Computed values

Formula; Space group; Theory; Result
TaMn4Ru; F-43m; DFT (r2SCAN); "per-atom electron population of the occupied Ta(5d) states 4.1; DOS-weighted average of E − EF over occupied Ta 5d states -2.50 eV; per-atom electron population of the occupied Mn(3d) states 5.7; DOS-weighted average of E − EF over occupied Mn 3d states -2.87 eV; per-atom electron population of the occupied Ru(4d) states 7.4; DOS-weighted average of E − EF over occupied Ru 4d states -2.55 eV"
Cs2Dy2Se3S; P3m1; r2SCAN+rVV10; "per-atom electron population of the occupied Cs(5p) states 6.0; occupied Cs 5p band center relative to the valence band maximum -8.34 eV; per-atom electron population of the occupied Dy(5d) states 1.8; per-atom electron population of the occupied Se(4p) states 4.9; occupied Se 4p band center relative to the valence band maximum -1.50 eV; per-atom electron population of the occupied S(3p) states 4.9"
Ba2Pr2Co4O11; P2/m; r2SCAN+U; "per-atom electron population of the occupied O(2p) states 5.1; DOS-weighted average of E − EF over occupied O 2p states -3.10 eV"
Sc2AgIn; P4/mmm; DFT (r2SCAN); "per-atom electron population of the occupied Sc(3d) states 1.8; DOS-weighted average of E − EF over occupied Sc 3d states -1.73 eV; per-atom electron population of the occupied Ag(4d) states 9.7; DOS-weighted average of E − EF over occupied Ag 4d states -5.37 eV; per-atom electron population of the occupied In(5s) states 1.2; DOS-weighted average of E − EF over occupied In 5s states -5.94 eV"
Tl2GeBr4; C2/m; r2SCAN+rVV10; "per-atom electron population of the occupied Tl(6s) states 1.9; occupied Tl 6s band center relative to the valence band maximum -4.12 eV; per-atom electron population of the occupied Tl(6p) states 0.8; per-atom electron population of the occupied Ge(4s) states 2.0; occupied Ge 4s band center relative to the valence band maximum -6.32 eV; per-atom electron population of the occupied Ge(4p) states 1.6"
MnF5; Pnma; r2SCAN+U+rVV10; "per-atom electron population of the occupied Mn(3d) states 4.5; occupied Mn 3d band center relative to the valence band maximum -4.21 eV; per-atom electron population of the occupied F(2p) states 5.4; occupied F 2p band center relative to the valence band maximum -2.31 eV"
DyPt2Ge2; P4/nmm; DFT (r2SCAN); "per-atom electron population of the occupied Dy(5d) states 2.1; DOS-weighted average of E − EF over occupied Dy 5d states -2.86 eV; per-atom electron population of the occupied Pt(5d) states 9.0; DOS-weighted average of E − EF over occupied Pt 5d states -4.19 eV; per-atom electron population of the occupied Ge(4s) states 1.4; DOS-weighted average of E − EF over occupied Ge 4s states -9.63 eV"
CsLaZnTe3; Cmcm; r2SCAN+rVV10; "per-atom electron population of the occupied Cs(5p) states 6.0; occupied Cs 5p band center relative to the valence band maximum -8.20 eV; per-atom electron population of the occupied La(5d) states 1.9; per-atom electron population of the occupied La(4f) states 0.2; occupied La 4f band center relative to the valence band maximum -0.82 eV; per-atom electron population of the occupied Zn(3d) states 10"
Ru2GaGe; Fm-3m; DFT (r2SCAN); "per-atom electron population of the occupied Ru(4d) states 7.5; DOS-weighted average of E − EF over occupied Ru 4d states -2.29 eV; per-atom electron population of the occupied Ga(4s) states 1.0; DOS-weighted average of E − EF over occupied Ga 4s states -7.60 eV; per-atom electron population of the occupied Ga(4p) states 2.0; DOS-weighted average of E − EF over occupied Ga 4p states -4.35 eV"
ScCo6Zn6; Immm; DFT (r2SCAN); "per-atom electron population of the occupied Sc(3d) states 2.1; DOS-weighted average of E − EF over occupied Sc 3d states -2.24 eV; per-atom electron population of the occupied Co(3d) states 7.9; DOS-weighted average of E − EF over occupied Co 3d states -2.52 eV; per-atom electron population of the occupied Zn(3d) states 10; DOS-weighted average of E − EF over occupied Zn 3d states -7.50 eV"
C28H22Cl2N4O8Re2; P-1; r2SCAN+rVV10; "per-atom electron population of the occupied C(2p) states 2.6; occupied C 2p band center relative to the valence band maximum -5.27 eV; per-atom electron population of the occupied O(2p) states 4.4; occupied O 2p band center relative to the valence band maximum -5.68 eV; per-atom electron population of the occupied Cl(3p) states 5.6; occupied Cl 3p band center relative to the valence band maximum -1.59 eV"
K2Na2NbW3O12; Pmm2; r2SCAN+U; "per-atom electron population of the occupied K(3p) states 5.9; DOS-weighted average of E − EF over occupied K 3p states -13.88 eV; per-atom electron population of the occupied Nb(4d) states 2.6; DOS-weighted average of E − EF over occupied Nb 4d states -6.15 eV; per-atom electron population of the occupied W(5d) states 3.3; DOS-weighted average of E − EF over occupied W 5d states -5.96 eV"